Computed values

| compound | space group | system | theory | remark | result | observed |
|---|---|---|---|---|---|---|
| Hg2Pb2SSe3 | P3m1 | - | LDA | doubtful: it includes the strain energy of another functional's geometry | formation energy -0.24 eV/atom | - |
| Zr3TiSe8 | Cmmm | - | PBEsol | - | volume 24.9 Å³/atom | - |
| Ni2Cu2Zn | R-3m | - | optB88-vdW | - | magnetic moment 0.15 μB/atom | - |
| C2GeMn4Sc2Si | Amm2 | - | r2SCAN+rVV10 | - | density of states within about 0.2 eV of the Fermi level 0.408 states/eV per atom; spin polarisation near the Fermi level -14.11 %; largest spin moment on one atom 1.853 μB | - |
| hexagonal O3TiZn | - | - | r2SCANh | - | calculated smallest direct gap 4.454 eV | band gap = 3.06 eV |
| LaO3Sc | P3m1 | - | MACE-MPA-0 (machine-learned potential) | without LO-TO splitting | highest zone-center phonon 560 cm-1 | - |
| Br6KMo | R-3m | at the lattice parameters of RbMoBr6 | HSEsol | - | largest spin moment on one atom 0.927 μB | - |
| S2Sn | - | 2D sheet, both in-plane lattice constants changed by +2.4% | r2SCAN | - | lowest optical phonon at the zone centre (negative if imaginary) 194.5 cm⁻¹ | - |
| CoMgPb | P4/nmm | - | r2SCAN | - | elastic constant C33 132.6 GPa; elastic constant C44 14.96 GPa; Poisson's ratio (Hill average) 0.308 | - |
| Pt2S2SeTe | P2_1/m | - | PBEsol | - | reflectance at 589 nm 54.35 %; refractive index at 589 nm 3.779; extinction coefficient at 589 nm 3.205; refractive index at 193 nm 1.871; extinction coefficient at 193 nm 1.760 | - |
| wadsleyite (Mg2O4Si) | - | - | EV93 | - | median energy of the optical transitions 13.07 eV | - |
| Li4WO5 | I4 | - | HSE06 | - | bulk modulus 64 GPa | - |